Crystal & System & Theory & Remark & Relative energy (wurtzite phase = 0) [meV per formula unit] \\
\hline
B1-phase ZnO with Sr occupying 25% of cation sites & zero pressure, one Zn$_{36}$Sr$_{12}$O$_{48}$ SQS & r²SCAN+rVV10 & this method missed its lab check & 124.2 \\
B-substituted Al$_{0.75}$Sc$_{0.25}$N in the zinc blende structure, with a B cation site fraction of 12.5% & zero pressure, one Al$_{30}$Sc$_{12}$B$_6$N$_{48}$ SQS & HSE06 on r²SCAN+rVV10 geometries & not checked against measurements & 86.1 \\
cubic (zinc blende) Al$_{0.67}$Sc$_{0.33}$N with 12.5 cation% substitutional Mg and compensating N vacancies (4.17% of N sites) & zero pressure, one Al$_{26}$Sc$_{16}$Mg$_6$N$_{46}$ SQS & r2SCAN & not checked against measurements & 126.6 \\
rock salt Al0.75Sc0.25N with Mg on 4.17% of the cation sites and O on 4.17% of the anion sites & stress-free, one quasi-random Al34Sc12Mg2N46O2 cell & r²SCAN+rVV10 & this method missed its lab check & 144.7 \\
B1-phase AlN with Sc occupying 50% of cation sites & zero pressure, one Al$_{24}$Sc$_{24}$N$_{48}$ SQS & r²SCAN+rVV10 & this method missed its lab check & -127.8 \\
rock salt AlN with Zn on 18.8% of the cation sites and compensating vacancies on 6.25% of the N sites & stress-free, one quasi-random Al39Zn9N45 cell & PBEsol & the same calculation in r2SCAN+rVV10 missed its lab check & 225.9 \\
layered hexagonal (held flat) ZnO with Mg on 25% of the cation sites, with the dopants filling whole columns along c & stress-free, Zn36Mg12O48 cell & r²SCAN+rVV10 & not checked against measurements & 61.1 \\
zinc blende GaN co-doped with 8.33% Mg and 8.33% Hf on the cation sites & zero pressure, one Ga$_{40}$Mg$_4$Hf$_4$N$_{48}$ SQS & LDA & not checked against measurements & 14.1 \\
layered hexagonal Al$_{0.75}$Sc$_{0.25}$N alloyed with In (4.17% of the cation sublattice), flat layers imposed & zero pressure, one Al$_{34}$Sc$_{12}$In$_2$N$_{48}$ SQS & LDA & not checked against measurements & 97.3 \\
layered hexagonal GaN alloyed with B (6.25% of the cation sublattice), flat layers imposed & zero pressure, one Ga$_{45}$B$_3$N$_{48}$ SQS & PBEsol & not checked against measurements & 437.8 \\
layered hexagonal (held flat) AlN with Ca on 25% of the cation sites and Si on 25% of the cation sites & stress-free, one quasi-random Al24Ca12Si12N48 cell & PBEsol & not checked against measurements & 270.5 \\
layered hexagonal GaN alloyed with Nd (8.33% of the cation sublattice), flat layers imposed & zero pressure, one Ga$_{44}$Nd$_4$N$_{48}$ SQS & r2SCAN & not checked against measurements & 435.8 \\
Y-substituted AlN in the zinc blende structure, with an Y cation site fraction of 33.3% & zero pressure, one Al$_{32}$Y$_{16}$N$_{48}$ SQS & PBEsol & not checked against measurements & 95.7 \\
rock salt AlN with In on 8.33% of the cation sites & stress-free, one quasi-random Al44In4N48 cell & HSE06 on r²SCAN+rVV10 geometries & the same calculation in r2SCAN+rVV10 missed its lab check & 395.3 \\
rock salt Ga0.75Sc0.25N with Lu on 4.17% of the cation sites & stress-free, one quasi-random Ga34Sc12Lu2N48 cell & PBEsol & the same calculation in r2SCAN+rVV10 missed its lab check & 407.0 \\
layered hexagonal ZnO alloyed with Be (16.7% of the cation sublattice), flat layers imposed & zero pressure, one Zn$_{40}$Be$_8$O$_{48}$ SQS & PBEsol & not checked against measurements & 175.1 \\
layered hexagonal Al$_{0.83}$Sc$_{0.17}$N alloyed with Y (8.33% of the cation sublattice), flat layers imposed & zero pressure, one Al$_{36}$Sc$_8$Y$_4$N$_{48}$ SQS & r2SCAN & not checked against measurements & 162.7 \\
layered hexagonal (held flat) GaN with Lu on 16.7% of the cation sites & stress-free, one quasi-random Ga40Lu8N48 cell & PBEsol & not checked against measurements & 329.8 \\
nonpolar layered hexagonal AlN with its layers kept flat and 25% of its cation sites taken by In in unbroken chains along c & Al$_{36}$In$_{12}$N$_{48}$ periodic cell, no epitaxial constraint, relaxed lattice & LDA & not checked against measurements & 332.9 \\
zinc blende AlN with Ga on 66.7% of the cation sites & stress-free, one quasi-random Ga32Al16N48 cell & r²SCAN+rVV10 & not checked against measurements & 19.9 \\
GaN in the flat-layer P6_3/mmc-type hexagonal structure (planarity imposed), with Zn on 8.33% and Nb on 4.17% of cation sites & zero pressure, one Ga$_{42}$Zn$_4$Nb$_2$N$_{48}$ SQS & PBEsol & not checked against measurements & 391.7 \\
B1-phase Al$_{0.75}$Sc$_{0.25}$N with Gd occupying 2.08% of cation sites & zero pressure, one Al$_{35}$Sc$_{12}$GdN$_{48}$ SQS & HSE06 on r²SCAN+rVV10 geometries & the same calculation in r2SCAN+rVV10 missed its lab check & 187.5 \\
cation-anion co-doped bulk AlN in the graphite-like hexagonal phase (sheets held planar, Ca replacing 8.33% of cations and O replacing 8.33% of anions) & zero pressure, one Al$_{44}$Ca$_4$N$_{44}$O$_4$ SQS & r2SCAN & not checked against measurements & 216.1 \\
layered hexagonal (held flat) GaN with B on 20.8% of the cation sites & stress-free, one quasi-random Ga38B10N48 cell & HSE06 on r²SCAN+rVV10 geometries & not checked against measurements & 392.2 \\